First-principles data

MACE-MPA-0+D3(BJ) (machine-learned potential) gives a 2D slab of B<sub>2</sub>PN an in-plane ⟨Y<sub>2D</sub>⟩ of 82.69 N/m. HSE06 gives a (110) surface slab of SrTe (strontium telluride) (about 9 Å thick) a CBM depth below vacuum of 2.25 eV.